DFT results

We ran r2SCAN+rVV10 on HF adsorbed on the bare a-HfO₂ surface (a = amorphous) (molecularly adsorbed at 0.84 per nm²) (remark: not checked against measurements; one small patch, and a learned potential made the glass; at best metastable, as a reacted form is lower in r2SCAN+rVV10) and found that its adsorption energy (negative if bound) is -0.85 eV. When decomposition of adsorbed MoO₂(C₂H₅)Cl to adsorbed MoO₂Cl and adsorbed C₂H₅ on the Mo(110) surface is calculated with harmonic transition-state theory on RPBE//rev-vdW-DF2 (remark: the barrier may be too low, as DFT didn't follow the whole path; an earlier saddle may be higher), the log10 of the forward rate constant in s⁻¹ (200 °C) is 8.6, the log10 of the forward rate constant in s⁻¹ (300 °C) is 9.3, the log10 of the forward rate constant in s⁻¹ (400 °C) is 9.8 and the log10 of the backward rate constant in s⁻¹ (300 °C, per site at unit coverages) is 6.1. When perovskite BaTiO₃ with 5 Ti replaced by Zr in a supercell of 8 formula units (single quasirandom supercell, fully relaxed at zero pressure, Pm phase, pseudocubic lattice parameters a ≤ b ≤ c) is calculated with PBEsol (remark: the same calculation in r2SCAN+rVV10 missed its lab check; functionals give different space groups; the cell is polar, so this may be a frozen ferroelectric's response), the soft-mode frequency along a is 103 cm-1, the soft-mode frequency along b is 81 cm-1, the soft-mode frequency along c is 78 cm-1, the soft-mode share of the ionic permittivity along a is 0.62, the soft-mode share of the ionic permittivity along b is 0.14 and the soft-mode share of the ionic permittivity along c is 0.18. We ran B2GP-PLYP-D3(BJ)//ωB97X-D3(BJ) on the gas-phase dissociative ionization e⁻ + In(C5Me5)Me2 → In(C5Me5)Me + CH3⁺ + 2 e⁻ (remark: not checked against measurements) and found that its thermochemical threshold energy at 0 K is 12.13 eV. We ran r2SCAN on an O atom (bonded to 2 In and 1 Ga; 2.94 Å from the defect) at an O vacancy (charge 0; the missing O was bonded to 1 In and 3 Zn; nearest metals Zn at 1.6 Å, Zn at 1.8 Å, In at 1.9 Å, Zn at 2.5 Å and Ga at 3.3 Å) in am-InGaZnO₄ (remark: such values missed their lab check; a learned potential made the glass) and found that its quadrupole coupling C_Q of ¹⁷O is 4.75 MHz and its field-gradient asymmetry η is 0.65. When single Ta atom on freestanding pristine monolayer 1H-WSe₂ is calculated with r2SCAN+rVV10 (remark: not checked against measurements; the highest hop lies on one face, not in the crossing; assumes that the spin changes freely; a lower state that displaces an atom of the sheet isn't counted), the barrier to pass through the sheet from its deepest site is 1.06 eV. When an In atom (bonded to 6 O at 2.09 to 2.29 Å) in amorphous oxide with a metal composition of In:Ga:Zn = 1:4:1 (defect-free, melt-quenched sample 2) is calculated with HSE06 on r2SCAN geometries (remark: such values missed their lab check, which had only other elements; a learned potential made the glass), the quadrupole coupling C_Q of ¹¹⁵In is -191 MHz. We ran r2SCAN+rVV10 on the reaction Si-N + HF → Si-F + H-N of one molecule with one Si-N bond in Si₃₆N₂₂C₂₈H₅₄ model of a-SiCN:H at 39 at% H (single reaction site chosen for low E_product, 1.79 Å bond, first shell of attacked Si: 4 N, of leaving N: 3 Si, θ at N = 112° and 127° relative to the bond) (remark: the glass is a bond-switching model; the molecule splits at another bond first) and found that its zero-point correction to the reaction energy (from the free gas and the empty glass) is 0.13 eV.